Relaxed structures from a DFT study of the reaction O-Ga(NMe2)2* + H2O → O-Ga(NMe2)(OH)* + HNMe2 (co-reactant's ligand exchange; following O-H* + Ga(NMe2)3 → O-Ga(NMe2)2* + HNMe2; the grafted Ga is bonded to one O and one OH of the surface) on α-cristobalite SiO2(101) with 4.9 single silanols per nm²

They can include metastable forms, forms that only their symmetry keeps from distorting, and reference structures, such as a clean host or a free molecule. Many lattices were held, and may come from another functional. Learned potentials proposed many of the starting structures, and made any amorphous part.

A slab (4 C, 1 Ga, 27 H, 2 N, 64 O and 32 Si atoms), relaxed in r2SCAN+rVV10 with the first 40 atoms held:
130
Lattice="12.8567 0 0 -2.0524 12.6918 0 0 0 25" pbc="T T F"
H 7.08 2.814 6
H 3.353 5.987 6
H -0.375 9.16 6
H 8.755 12.333 6
H 1.73 0.184 6.474
H 10.859 3.357 6.474
H 7.132 6.53 6.474
H 3.405 9.703 6.474
O 5.86 1.102 7.332
O 2.133 4.275 7.332
O 11.262 7.448 7.332
O 7.535 10.621 7.332
Si 6.589 2.542 7.355
Si 2.862 5.715 7.355
Si -0.866 8.888 7.355
Si 8.264 12.061 7.355
Si 2.254 0.295 7.843
O 9.267 0.518 7.774
Si 11.383 3.467 7.843
O 5.539 3.691 7.774
Si 7.656 6.64 7.843
O 1.812 6.864 7.774
Si 3.929 9.813 7.843
O 10.941 10.037 7.774
O 0 2.816 7.898
O 9.129 5.989 7.898
O 5.402 9.162 7.898
O 1.675 12.335 7.898
Si 5.232 0.017 8.345
O 2.383 1.84 8.29
Si 1.505 3.19 8.345
O 11.512 5.013 8.29
Si 10.634 6.363 8.345
O 7.785 8.186 8.29
Si 6.907 9.536 8.345
O 4.058 11.358 8.29
O 7.806 2.577 8.414
O 4.078 5.75 8.414
O 0.351 8.923 8.414
O 9.481 12.096 8.414
Si 9.108 1.72 8.854
O 10.408 2.678 8.867
Si 5.378 4.893 8.856
O 6.681 5.849 8.865
Si 1.651 8.065 8.854
O 2.954 9.021 8.865
Si 10.779 11.236 8.852
O -0.775 12.192 8.866
O 5.231 0.666 9.824
O 1.52 3.833 9.822
O 10.653 7.005 9.824
O 6.935 10.184 9.821
O 1.465 7.48 10.348
O 10.556 10.648 10.339
O 8.938 1.147 10.361
O 5.193 4.337 10.362
O 9.179 5.347 11.234
O 5.456 8.516 11.213
Si 6.252 9.924 11.25
O 1.695 11.721 11.233
Si 4.525 0.446 11.259
O 0.057 2.183 11.251
Si 0.848 3.6 11.265
Si 9.97 6.763 11.26
O 3.553 1.677 11.611
O -0.173 4.817 11.578
O 8.947 7.972 11.585
O 5.224 11.133 11.577
Si 9.403 1.369 11.9
Si 5.642 4.55 11.906
Si 1.918 7.726 11.886
Si 11.052 10.856 11.869
O -0.342 10.223 12.08
O 10.868 0.777 12.202
O 7.115 3.943 12.17
O 3.389 7.117 12.165
O 2.044 9.294 12.227
O -1.682 12.425 12.225
O 9.482 2.933 12.282
O 5.766 6.119 12.287
O 5.722 0.45 12.37
Si 12.436 1.127 12.395
O 1.996 3.64 12.397
Si 8.664 4.321 12.386
O 11.119 6.784 12.399
Si 4.936 7.499 12.375
O 7.396 9.956 12.393
Si 1.189 10.668 12.379
Si -0.401 5.931 12.734
Si 8.724 9.09 12.738
Si 4.997 12.29 12.669
O 8.327 0.565 12.825
Si 3.31 2.772 12.802
O 0.857 6.944 12.83
O 9.992 10.087 12.829
O 4.592 3.774 12.852
O 8.913 5.016 13.842
O 5.186 8.242 13.814
O 1.396 11.324 13.811
O -0.125 1.778 13.857
H 0.806 1.76 14.14
H 6.097 8.189 14.144
O 4.623 11.541 14.116
O 2.973 2.086 14.207
H 9.828 4.982 14.159
O -0.745 5.202 14.152
O 8.364 8.358 14.151
H 4.909 10.616 14.215
H -0.31 4.36 14.336
H 8.723 7.474 14.293
H 3.661 1.471 14.72
H 6.309 1.552 14.66
Ga 2.675 11.593 15.064
H 1.481 8.968 15.184
H 3.025 8.147 15.485
N 4.637 0.702 15.637
C 5.852 1.519 15.651
H 5.591 2.55 15.92
C 2.302 8.869 15.897
N 2.903 10.16 16.163
H 6.603 1.162 16.371
H 1.891 8.437 16.821
H 4.806 9.447 16.798
H 3.035 0.189 16.915
C 3.951 0.786 16.934
H 3.672 1.827 17.135
C 3.982 10.108 17.121
H 4.404 11.105 17.289
H 4.574 0.431 17.768
H 3.634 9.729 18.094

A slab (4 C, 1 Ga, 27 H, 2 N, 64 O and 32 Si atoms), relaxed in r2SCAN+rVV10 with the first 40 atoms held:
130
Lattice="12.8567 0 0 -2.0524 12.6918 0 0 0 25" pbc="T T F"
H 7.08 2.814 6
H 3.353 5.987 6
H -0.375 9.16 6
H 8.755 12.333 6
H 1.73 0.184 6.474
H 10.859 3.357 6.474
H 7.132 6.53 6.474
H 3.405 9.703 6.474
O 5.86 1.102 7.332
O 2.133 4.275 7.332
O 11.262 7.448 7.332
O 7.535 10.621 7.332
Si 6.589 2.542 7.355
Si 2.862 5.715 7.355
Si -0.866 8.888 7.355
Si 8.264 12.061 7.355
Si 2.254 0.294 7.843
O 9.266 0.518 7.774
Si 11.383 3.467 7.843
O 5.539 3.691 7.774
Si 7.656 6.64 7.843
O 1.812 6.864 7.774
Si 3.929 9.813 7.843
O 10.942 10.037 7.774
O 0 2.816 7.898
O 9.129 5.989 7.898
O 5.402 9.162 7.898
O 1.675 12.335 7.898
Si 5.232 0.017 8.345
O 2.383 1.84 8.29
Si 1.505 3.19 8.345
O 11.512 5.013 8.29
Si 10.634 6.363 8.345
O 7.785 8.186 8.29
Si 6.907 9.536 8.345
O 4.058 11.358 8.29
O 7.806 2.577 8.414
O 4.078 5.75 8.414
O 0.351 8.923 8.414
O 9.48 12.096 8.414
Si 9.108 1.72 8.854
O 10.408 2.677 8.867
Si 5.378 4.893 8.856
O 6.681 5.85 8.865
Si 1.651 8.065 8.853
O 2.955 9.021 8.866
Si 10.779 11.237 8.853
O -0.775 12.193 8.866
O 5.231 0.668 9.823
O 1.52 3.837 9.82
O 10.654 7.006 9.824
O 6.93 10.184 9.822
O 1.463 7.479 10.347
O 10.563 10.65 10.342
O 8.94 1.147 10.362
O 5.192 4.334 10.361
O 9.176 5.354 11.235
O 5.454 8.52 11.222
O 1.7 11.723 11.237
Si 4.526 0.45 11.259
O 0.058 2.188 11.25
Si 0.848 3.606 11.263
Si 9.97 6.768 11.259
Si 6.252 9.927 11.254
O 3.55 1.679 11.609
O -0.174 4.822 11.575
O 8.951 7.979 11.583
O 5.226 11.137 11.586
Si 9.408 1.376 11.898
Si 5.642 4.549 11.904
Si 1.919 7.725 11.883
Si 11.058 10.861 11.872
O -0.336 10.232 12.091
O 10.871 0.781 12.204
O 7.116 3.942 12.17
O 3.389 7.113 12.161
O 2.047 9.293 12.223
O -1.679 12.431 12.226
O 9.488 2.94 12.277
O 5.768 6.118 12.283
O 5.726 0.462 12.366
Si 12.438 1.133 12.396
O 1.998 3.648 12.392
Si 8.664 4.324 12.385
O 11.119 6.786 12.399
Si 4.934 7.496 12.378
O 7.399 9.96 12.394
Si 1.199 10.669 12.384
Si -0.401 5.933 12.734
Si 8.728 9.095 12.738
Si 5 12.302 12.67
O 8.33 0.575 12.825
Si 3.308 2.775 12.799
O 0.857 6.946 12.83
O 9.995 10.093 12.83
O 4.593 3.774 12.852
O 8.912 5.016 13.843
O 5.179 8.227 13.822
O 1.422 11.318 13.817
O -0.12 1.786 13.857
H 0.813 1.77 14.136
O 4.622 11.572 14.125
O 2.966 2.09 14.203
H 9.828 4.982 14.16
O -0.744 5.202 14.15
H 6.09 8.181 14.15
O 8.371 8.362 14.151
H -0.315 4.356 14.329
H 8.732 7.478 14.293
H 4.903 10.649 14.252
H 6.29 1.595 14.643
H 3.658 1.478 14.72
H 1.622 8.944 15.138
Ga 2.696 11.616 15.069
N 4.636 0.728 15.633
C 5.841 1.56 15.637
H 3.066 8.107 15.736
H 5.567 2.589 15.904
C 2.336 8.9 15.964
N 2.98 10.182 16.149
H 6.6 1.216 16.353
H 3.047 0.198 16.921
C 3.952 0.813 16.931
H 1.784 8.596 16.867
H 3.652 1.851 17.12
H 4.715 9.467 17.134
C 3.911 10.214 17.252
H 4.386 11.197 17.335
H 4.584 0.481 17.767
H 3.416 10.002 18.214

A slab (4 C, 1 Ga, 27 H, 2 N, 64 O and 32 Si atoms), relaxed in r2SCAN+rVV10 with the first 40 atoms held:
130
Lattice="12.8567 0 0 -2.0524 12.6918 0 0 0 25" pbc="T T F"
H 7.08 2.814 6
H 3.353 5.987 6
H -0.375 9.16 6
H 8.755 12.333 6
H 1.73 0.184 6.474
H 10.859 3.357 6.474
H 7.132 6.53 6.474
H 3.405 9.703 6.474
O 5.86 1.102 7.332
O 2.133 4.275 7.332
O 11.262 7.448 7.332
O 7.535 10.621 7.332
Si 6.589 2.542 7.355
Si 2.862 5.715 7.355
Si -0.866 8.888 7.355
Si 8.264 12.061 7.355
Si 2.254 0.295 7.843
O 9.267 0.518 7.774
Si 11.383 3.467 7.843
O 5.539 3.691 7.774
Si 7.656 6.64 7.843
O 1.812 6.864 7.774
Si 3.929 9.813 7.843
O 10.941 10.037 7.774
O 0 2.816 7.898
O 9.129 5.989 7.898
O 5.402 9.162 7.898
O 1.675 12.335 7.898
Si 5.232 0.017 8.345
O 2.383 1.84 8.29
Si 1.505 3.19 8.345
O 11.512 5.013 8.29
Si 10.634 6.363 8.345
O 7.785 8.186 8.29
Si 6.907 9.536 8.345
O 4.058 11.358 8.29
O 7.806 2.577 8.414
O 4.078 5.75 8.414
O 0.351 8.923 8.414
O 9.481 12.096 8.414
Si 1.645 8.063 8.845
Si 10.779 11.238 8.849
Si 9.108 1.721 8.852
O 10.409 2.675 8.866
Si 5.378 4.898 8.864
O 6.686 5.845 8.863
O 2.953 9.015 8.869
O -0.774 12.192 8.865
O 5.255 0.651 9.831
O 1.55 3.814 9.833
O 10.65 7.005 9.825
O 6.966 10.142 9.837
O 1.387 7.451 10.315
O 10.56 10.657 10.336
O 8.93 1.149 10.359
O 5.183 4.402 10.391
O 0.084 2.142 11.224
O 9.215 5.322 11.236
O 5.496 8.457 11.242
O 1.738 11.662 11.209
Si 4.562 0.387 11.263
Si 0.885 3.551 11.276
Si 9.99 6.746 11.27
Si 6.303 9.856 11.272
O 3.587 1.608 11.633
O -0.137 4.759 11.605
O 8.967 7.942 11.63
O 5.279 11.086 11.561
Si 1.9 7.655 11.832
Si 9.413 1.362 11.891
Si 5.634 4.588 11.942
Si 11.074 10.85 11.859
O 3.366 7.01 12.003
O -0.322 10.196 12.037
O 10.881 0.761 12.162
O 7.113 3.974 12.154
O 2.063 9.219 12.187
O -1.645 12.414 12.239
O 9.47 2.918 12.301
Si 1.217 10.598 12.337
O 5.75 0.37 12.386
Si 12.445 1.104 12.373
O 2.016 3.539 12.432
Si 8.664 4.317 12.39
O 5.72 6.132 12.438
O 11.158 6.745 12.387
Si 4.852 7.505 12.403
O 7.426 9.887 12.433
Si 5.05 12.242 12.646
Si -0.383 5.882 12.747
O 8.356 0.537 12.822
Si 3.36 2.709 12.815
O 0.878 6.895 12.833
Si 8.787 9.063 12.794
O 10.019 10.106 12.826
O 4.608 3.74 12.858
O -0.155 1.779 13.836
O 8.873 5.013 13.848
O 4.922 8.353 13.78
O 1.45 11.215 13.784
H 5.095 10.528 14.103
O 4.729 11.436 14.086
H 0.758 1.724 14.159
O 3.079 2.007 14.236
H 9.786 5.081 14.162
O -0.715 5.16 14.169
H -0.384 4.262 14.29
H 8.364 7.478 14.302
O 8.683 8.386 14.257
H 4.152 8.692 14.349
H 3.721 1.341 14.645
Ga 2.841 11.297 14.948
H 1.366 8.775 14.952
H 6.566 1.151 15.242
N 3.24 9.545 15.546
N 4.684 0.316 15.709
H 2.401 7.628 15.815
C 2.08 8.677 15.771
C 5.86 1.099 16.074
H 5.554 2.127 16.309
H 5.03 10.121 16.518
H 0.778 12.405 16.517
H 1.56 8.903 16.714
C 4.171 9.462 16.676
C 3.713 0.292 16.808
H 4.555 8.439 16.773
H 6.393 0.702 16.953
H 3.379 1.314 17.03
H 3.701 9.734 17.632
H 2.07 12.558 17.738

A slab (4 C, 1 Ga, 29 H, 2 N, 65 O and 32 Si atoms), relaxed in r2SCAN+rVV10 with the first 40 atoms held:
133
Lattice="12.8567 0 0 -2.0524 12.6918 0 0 0 25" pbc="T T F"
H 7.08 2.814 6
H 3.353 5.987 6
H -0.375 9.16 6
H 8.755 12.333 6
H 1.73 0.184 6.474
H 10.859 3.357 6.474
H 7.132 6.53 6.474
H 3.405 9.703 6.474
O 5.86 1.102 7.332
O 2.133 4.275 7.332
O 11.262 7.448 7.332
O 7.535 10.621 7.332
Si 6.589 2.542 7.355
Si 2.862 5.715 7.355
Si -0.866 8.888 7.355
Si 8.264 12.061 7.355
Si 2.254 0.294 7.843
O 9.266 0.518 7.774
Si 11.383 3.467 7.843
O 5.539 3.691 7.774
Si 7.656 6.64 7.843
O 1.812 6.864 7.774
Si 3.929 9.813 7.843
O 10.942 10.037 7.774
O 0 2.816 7.898
O 9.129 5.989 7.898
O 5.402 9.162 7.898
O 1.675 12.335 7.898
Si 5.232 0.017 8.345
O 2.383 1.84 8.29
Si 1.505 3.19 8.345
O 11.512 5.013 8.29
Si 10.634 6.363 8.345
O 7.785 8.186 8.29
Si 6.907 9.536 8.345
O 4.058 11.358 8.29
O 7.806 2.577 8.414
O 4.078 5.75 8.414
O 0.351 8.923 8.414
O 9.48 12.096 8.414
Si 9.104 1.721 8.844
Si 5.381 4.893 8.847
Si 10.775 11.238 8.849
O 10.411 2.672 8.868
O 6.681 5.85 8.866
Si 1.651 8.065 8.857
O 2.956 9.019 8.866
O -0.775 12.19 8.87
O 5.248 0.659 9.832
O 1.554 3.796 9.842
O 10.688 7.003 9.823
O 6.913 10.173 9.832
O 8.884 1.142 10.332
O 5.208 4.294 10.336
O 10.519 10.664 10.337
O 1.469 7.488 10.357
O 9.287 5.266 11.199
O 1.81 11.61 11.189
Si 4.617 0.345 11.287
O 0.126 2.105 11.262
Si 0.918 3.519 11.294
Si 10.038 6.701 11.261
O 5.539 8.455 11.254
Si 6.301 9.882 11.295
O -0.105 4.721 11.637
O 8.989 7.872 11.618
O 3.584 1.518 11.713
O 5.267 11.046 11.72
Si 9.426 1.31 11.844
Si 11.08 10.792 11.848
Si 5.722 4.489 11.858
Si 1.965 7.679 11.89
O -0.302 10.161 11.929
O 10.888 0.643 11.987
O 7.201 3.875 12.082
O 3.439 7.056 12.109
Si 12.414 1.036 12.334
O 9.585 2.865 12.263
Si 8.747 4.243 12.341
O 5.83 6.047 12.251
O 2.06 9.232 12.311
Si 1.206 10.613 12.331
O -1.665 12.343 12.314
O 5.795 0.351 12.401
O 2.067 3.514 12.433
O 11.196 6.719 12.391
Si 4.987 7.418 12.378
O 7.496 9.898 12.385
O 8.395 0.548 12.818
Si 3.417 2.701 12.811
O 4.69 3.696 12.808
Si -0.335 5.866 12.759
O 0.931 6.866 12.843
Si 8.79 9.008 12.756
O 10.082 9.981 12.837
Si 5.084 12.224 12.811
O 1.252 11.361 13.725
O -0.276 1.766 13.788
O 8.953 4.95 13.8
O 5.169 8.058 13.859
H 9.862 4.925 14.137
O -0.682 5.157 14.188
H 6.076 8.207 14.157
O 8.456 8.293 14.181
O 3.365 2.157 14.337
H -0.289 4.288 14.333
H 8.706 7.364 14.264
O 4.944 11.732 14.345
H 12.65 1.182 14.55
H 4.273 11.078 14.735
H 2.758 1.475 14.757
H 4.75 1.386 14.937
H 2.074 8.982 14.858
H -1.11 11.797 14.933
H 5.99 0.321 15.016
O 5.156 0.634 15.441
Ga 1.796 11.813 15.393
H 3.503 8.468 15.754
C 2.628 9.126 15.786
N 3.056 10.52 15.912
C -0.956 12.226 15.926
N 2.402 0.178 16.004
H 0.302 0.272 16.133
H 1.992 8.81 16.628
H -1.099 11.429 16.674
H 4.663 10.109 17.206
C 3.756 10.727 17.178
C 2.572 0.84 17.296
H 4.06 11.771 17.286
H 3.556 1.309 17.357
H 1.816 1.628 17.415
H 3.143 10.451 18.05
H 2.463 0.151 18.149

A slab (4 C, 1 Ga, 29 H, 2 N, 65 O and 32 Si atoms), relaxed in r2SCAN+rVV10 with the first 40 atoms held:
133
Lattice="12.8567 0 0 -2.0524 12.6918 0 0 0 25" pbc="T T F"
H 7.08 2.814 6
H 3.353 5.987 6
H -0.375 9.16 6
H 8.755 12.333 6
H 1.73 0.184 6.474
H 10.859 3.357 6.474
H 7.132 6.53 6.474
H 3.405 9.703 6.474
O 5.86 1.102 7.332
O 2.133 4.275 7.332
O 11.262 7.448 7.332
O 7.535 10.621 7.332
Si 6.589 2.542 7.355
Si 2.862 5.715 7.355
Si -0.866 8.888 7.355
Si 8.264 12.061 7.355
Si 2.254 0.294 7.843
O 9.266 0.518 7.774
Si 11.383 3.467 7.843
O 5.539 3.691 7.774
Si 7.656 6.64 7.843
O 1.812 6.864 7.774
Si 3.929 9.813 7.843
O 10.942 10.037 7.774
O 0 2.816 7.898
O 9.129 5.989 7.898
O 5.402 9.162 7.898
O 1.675 12.335 7.898
Si 5.232 0.017 8.345
O 2.383 1.84 8.29
Si 1.505 3.19 8.345
O 11.512 5.013 8.29
Si 10.634 6.363 8.345
O 7.785 8.186 8.29
Si 6.907 9.536 8.345
O 4.058 11.358 8.29
O 7.806 2.577 8.414
O 4.078 5.75 8.414
O 0.351 8.923 8.414
O 9.48 12.096 8.414
Si 9.105 1.72 8.848
Si 10.773 11.237 8.846
O 10.411 2.673 8.866
Si 5.38 4.893 8.853
O 6.682 5.85 8.865
Si 1.649 8.066 8.852
O 2.957 9.015 8.867
O -0.776 12.189 8.87
O 5.255 0.677 9.82
O 1.552 3.792 9.844
O 10.69 7.009 9.821
O 6.928 10.15 9.839
O 8.902 1.145 10.341
O 10.505 10.652 10.325
O 5.207 4.321 10.354
O 1.445 7.49 10.35
O 9.306 5.263 11.191
O 1.859 11.606 11.172
Si 4.644 0.355 11.281
O 0.151 2.104 11.297
Si 0.942 3.517 11.309
Si 10.046 6.701 11.26
O 5.562 8.468 11.327
Si 6.332 9.894 11.315
O 8.993 7.862 11.632
O 3.589 1.512 11.704
O -0.082 4.717 11.66
O 5.319 11.08 11.702
O -0.273 10.146 11.845
Si 11.103 10.776 11.82
Si 9.445 1.314 11.855
Si 5.726 4.496 11.88
Si 1.963 7.675 11.872
O 10.91 0.649 12.002
O 7.212 3.895 12.078
O 3.431 7.03 12.053
Si 12.442 1.015 12.349
O 9.601 2.872 12.268
Si 8.759 4.248 12.338
O 5.815 6.05 12.312
O 2.082 9.224 12.31
Si 1.221 10.607 12.288
O -1.638 12.323 12.286
O 5.832 0.392 12.374
O 2.101 3.519 12.436
O 11.209 6.719 12.387
Si 4.957 7.416 12.402
O 7.534 9.906 12.401
O 8.42 0.558 12.837
Si 3.44 2.682 12.818
O 4.713 3.674 12.828
Si -0.325 5.872 12.766
O 0.938 6.879 12.849
Si 8.823 9.005 12.769
O 10.131 9.961 12.83
Si 5.097 12.241 12.81
O 1.217 11.335 13.689
O -0.22 1.694 13.826
O 8.963 4.969 13.793
O 4.999 8.046 13.906
H 9.868 4.94 14.137
O -0.666 5.19 14.21
O 8.527 8.305 14.208
H 5.86 8.352 14.218
O 3.357 2.106 14.335
H 8.69 7.355 14.256
O 4.87 11.587 14.266
H -0.253 4.337 14.384
H 12.626 1.085 14.572
H 2.648 1.507 14.618
H 1.285 8.838 14.811
H 4.305 12.178 14.857
H 3.376 10.011 14.983
H -1.152 11.348 14.968
H 4.967 1.075 15.315
Ga 1.711 11.772 15.373
O 5.193 0.198 15.658
H 2.499 7.932 15.74
C 1.877 8.831 15.725
N 2.724 10.042 15.776
C -1.087 11.752 15.981
H -1.93 12.451 16.132
N 0.176 12.434 16.181
H 1.209 8.828 16.588
H -1.262 10.927 16.693
C 3.542 10.086 17.006
H 4.185 10.964 16.977
H 4.151 9.182 17.088
C 2.327 0.337 17.502
H 3.294 0.832 17.621
H 1.541 1.094 17.641
H 2.88 10.152 17.871
H 0.159 12.293 18.317

A slab (4 C, 1 Ga, 29 H, 2 N, 65 O and 32 Si atoms), relaxed in r2SCAN+rVV10 with the first 40 atoms held:
133
Lattice="12.8567 0 0 -2.0524 12.6918 0 0 0 25" pbc="T T F"
H 7.08 2.814 6
H 3.353 5.987 6
H -0.375 9.16 6
H 8.755 12.333 6
H 1.73 0.184 6.474
H 10.859 3.357 6.474
H 7.132 6.53 6.474
H 3.405 9.703 6.474
O 5.86 1.102 7.332
O 2.133 4.275 7.332
O 11.262 7.448 7.332
O 7.535 10.621 7.332
Si 6.589 2.542 7.355
Si 2.862 5.715 7.355
Si -0.866 8.888 7.355
Si 8.264 12.061 7.355
Si 2.254 0.295 7.843
O 9.267 0.518 7.774
Si 11.383 3.467 7.843
O 5.539 3.691 7.774
Si 7.656 6.64 7.843
O 1.812 6.864 7.774
Si 3.929 9.813 7.843
O 10.941 10.037 7.774
O 0 2.816 7.898
O 9.129 5.989 7.898
O 5.402 9.162 7.898
O 1.675 12.335 7.898
Si 5.232 0.017 8.345
O 2.383 1.84 8.29
Si 1.505 3.19 8.345
O 11.512 5.013 8.29
Si 10.634 6.363 8.345
O 7.785 8.186 8.29
Si 6.907 9.536 8.345
O 4.058 11.358 8.29
O 7.806 2.577 8.414
O 4.078 5.75 8.414
O 0.351 8.923 8.414
O 9.481 12.096 8.414
Si 1.645 8.065 8.843
Si 9.109 1.721 8.855
O 10.407 2.68 8.864
Si 5.377 4.89 8.856
O 6.678 5.852 8.866
O 2.958 9.01 8.87
Si 10.784 11.238 8.851
O -0.774 12.196 8.864
O 5.259 0.682 9.814
O 1.547 3.853 9.809
O 10.652 7.014 9.824
O 6.888 10.133 9.848
O 1.379 7.468 10.317
O 10.609 10.651 10.345
O 8.963 1.146 10.364
O 5.198 4.317 10.357
O 0.121 2.163 11.211
O 9.205 5.358 11.24
O 1.859 11.651 11.223
Si 4.6 0.421 11.263
Si 0.898 3.584 11.255
Si 10.013 6.761 11.279
Si 6.326 9.946 11.345
O 5.555 8.53 11.486
O 3.561 1.597 11.621
O -0.141 4.777 11.589
O 9.007 7.966 11.669
O 5.308 11.152 11.697
Si 1.93 7.652 11.82
Si 9.472 1.382 11.888
Si 5.673 4.488 11.897
O 3.395 6.97 11.922
Si -1.682 10.869 11.852
O -0.215 10.239 12.04
O 7.16 3.898 12.119
O 10.938 0.771 12.163
O 2.131 9.199 12.217
O -1.583 12.437 12.212
O 9.568 2.951 12.251
O 5.776 6.052 12.314
O 5.798 0.492 12.362
Si 12.503 1.123 12.368
O 2.058 3.619 12.372
Si 8.697 4.306 12.37
O 11.184 6.758 12.395
Si 4.878 7.385 12.398
O 7.562 10.04 12.382
Si 1.331 10.611 12.368
Si -0.355 5.887 12.746
Si 5.066 12.352 12.75
Si 3.339 2.71 12.799
O 4.647 3.683 12.846
O 0.922 6.885 12.833
Si 8.856 9.143 12.769
O 10.149 10.098 12.84
O 8.411 0.617 12.852
O -0.069 1.794 13.825
O 8.894 4.985 13.841
O 1.579 11.239 13.803
O 4.826 7.951 13.939
H 0.862 1.77 14.116
O 2.973 2.046 14.205
H 9.799 4.971 14.183
O -0.685 5.163 14.167
O 4.698 11.736 14.234
H -0.322 4.279 14.302
O 8.557 8.541 14.254
H 8.613 7.587 14.377
H 4.053 7.715 14.465
H 3.665 1.418 14.743
H 5.35 11.046 14.664
H 6.25 1.679 14.768
H 5.682 9.162 14.88
H 1.863 8.869 15.12
H 7.067 9.789 15.053
Ga 2.829 11.61 15.07
O 6.134 9.943 15.265
N 4.599 0.707 15.657
C 5.748 1.612 15.735
H 5.399 2.62 15.993
C 2.364 8.947 16.09
H 3.06 8.089 16.197
N 3.055 10.202 16.219
H 6.485 1.304 16.49
H 2.986 0.049 16.851
C 3.839 0.731 16.914
H 1.597 8.797 16.869
H 3.451 1.742 17.09
C 3.741 10.355 17.48
H 4.252 11.321 17.529
H 4.511 9.58 17.618
H 4.447 0.443 17.782
H 3.053 10.296 18.341

A slab (4 C, 1 Ga, 29 H, 2 N, 65 O and 32 Si atoms), relaxed in r2SCAN+rVV10 with the first 40 atoms held:
133
Lattice="12.8567 0 0 -2.0524 12.6918 0 0 0 25" pbc="T T F"
H 7.08 2.814 6
H 3.353 5.987 6
H -0.375 9.16 6
H 8.755 12.333 6
H 1.73 0.184 6.474
H 10.859 3.357 6.474
H 7.132 6.53 6.474
H 3.405 9.703 6.474
O 5.86 1.102 7.332
O 2.133 4.275 7.332
O 11.262 7.448 7.332
O 7.535 10.621 7.332
Si 6.589 2.542 7.355
Si 2.862 5.715 7.355
Si -0.866 8.888 7.355
Si 8.264 12.061 7.355
Si 2.254 0.295 7.843
O 9.267 0.518 7.774
Si 11.383 3.467 7.843
O 5.539 3.691 7.774
Si 7.656 6.64 7.843
O 1.812 6.864 7.774
Si 3.929 9.813 7.843
O 10.941 10.037 7.774
O 0 2.816 7.898
O 9.129 5.989 7.898
O 5.402 9.162 7.898
O 1.675 12.335 7.898
Si 5.232 0.017 8.345
O 2.383 1.84 8.29
Si 1.505 3.19 8.345
O 11.512 5.013 8.29
Si 10.634 6.363 8.345
O 7.785 8.186 8.29
Si 6.907 9.536 8.345
O 4.058 11.358 8.29
O 7.806 2.577 8.414
O 4.078 5.75 8.414
O 0.351 8.923 8.414
O 9.481 12.096 8.414
Si 9.1 1.72 8.847
O 10.407 2.669 8.868
Si 5.38 4.895 8.853
O 6.681 5.852 8.862
Si 1.651 8.065 8.853
O 2.955 9.02 8.865
Si 10.779 11.239 8.854
O -0.772 12.189 8.865
O 5.238 0.646 9.833
O 1.541 3.794 9.84
O 10.659 7.002 9.826
O 6.969 10.189 9.814
O 8.839 1.143 10.336
O 5.211 4.344 10.357
O 1.459 7.493 10.353
O 10.562 10.671 10.353
O 9.245 5.291 11.231
O 5.473 8.493 11.156
Si 6.271 9.896 11.223
Si 4.53 0.445 11.271
O 0.064 2.151 11.269
Si 0.894 3.546 11.3
Si 10.005 6.724 11.269
O 1.688 11.721 11.255
O 5.224 11.091 11.534
O 3.594 1.689 11.629
O -0.12 4.782 11.589
O 8.96 7.912 11.613
Si 9.377 1.315 11.852
Si 5.667 4.56 11.897
Si 1.923 7.718 11.889
Si 11.035 10.862 11.89
O 10.838 0.672 11.985
O 3.406 7.125 12.138
O -0.352 10.236 12.111
O 7.142 3.945 12.151
O 9.483 2.863 12.286
O 5.803 6.134 12.278
Si 4.954 7.498 12.337
O 2.036 9.288 12.255
O -1.714 12.414 12.32
O 5.728 0.394 12.39
Si 12.351 1.11 12.384
O 2.021 3.57 12.45
Si 8.699 4.275 12.379
O 11.164 6.751 12.395
O 7.397 9.912 12.382
Si 1.182 10.663 12.388
Si 5.005 12.23 12.64
Si -0.362 5.887 12.743
Si 8.725 9.049 12.742
O 8.335 0.496 12.817
O 4.612 3.82 12.841
O 0.885 6.921 12.842
O 9.987 10.051 12.831
Si 3.375 2.749 12.879
O 12.425 1.79 13.841
O 8.954 4.965 13.837
O 5.198 8.289 13.761
O 1.396 11.317 13.838
H 9.872 4.933 14.149
H 6.101 8.207 14.107
H 4.925 10.471 14.093
O 4.641 11.407 14.067
O -0.704 5.149 14.156
O 8.349 8.339 14.163
O 3.278 2.053 14.284
H -0.357 4.254 14.275
H 8.71 7.458 14.32
H 0.197 1.331 14.482
H 6.508 1.447 14.633
H -0.497 12.452 14.787
H 2.112 1.199 14.875
H 4.217 1.184 15.005
Ga 2.763 11.444 15.011
H 1.418 8.932 15.244
O 1.397 0.59 15.255
H 2.944 8.049 15.445
N 4.873 0.593 15.667
C 6.171 1.299 15.66
C 2.273 8.789 15.909
H 6.036 2.287 16.109
H 6.928 0.747 16.22
N 2.939 10.054 16.164
H 4.849 9.231 16.63
H 1.897 8.357 16.847
H 3.255 0.197 16.967
C 4.246 0.651 17.01
C 4.09 9.924 17.031
H 4.576 10.893 17.19
H 4.134 1.697 17.304
H 4.863 0.125 17.743
H 3.794 9.54 18.019
